| crystal | symmetry | case | theory | atomic volume [Å³ per atom] |
|---|---|---|---|---|
| MnNiP | P-62m | +1.6% biaxial strain in the (11-20) plane | PBEsol | 11.1 |
| Ga₇PAs₆ | R3, no. 146 | - | r²SCAN | 22.4 |